compound & space group & functional & result \\
\hline
Zr3TaSi2 & Fmm2 & r2SCAN & DOS at the Fermi level (SOC included) 0.40 per eV per atom; cohesive energy including spin-orbit coupling 6.36 eV/atom \\
MnAgI4 & I-4, no. 82 & r²SCAN+U+rVV10 & DOS at the Fermi level (SOC included) 0.73 per eV per atom \\